Computed values

ZnMn$_2$F$_6$ in Immm was studied in r²SCAN+rVV10, where its volume equals 11 Å³ per atom.

MgPd$_3$S$_6$ in C2/m was studied in rev-vdW-DF2, where its energy of formation equals -0.5 eV per atom.

Ni$_8$As in I4/mmm (spin-paired calculation) was studied in PBE, where its density equals 9.03 g/cm³, its cohesive energy equals 4.61 eV/atom and its states at Fermi level equals 1.96 per eV per atom.

CsAlO2 in P63mc was studied in PBE, where its net moment equals 0.0 μB per atom.